ordered Ba0.5Sr1.5MgSb2 (space group Cm); MS1; cell volume per atom 36.0 Å³/atom
ZnGa4As4S (space group R3m); GAM; cell volume per atom 24.1 Å³/atom
Au3ZnAl2 (space group P4/mmm); HSE06; cell volume per atom 16.0 Å³/atom
Eu2FeH6 (space group Fm-3m), -0.5% biaxial strain in the (001) plane; LC-ωPBE; cell volume per atom 10.7 Å³/atom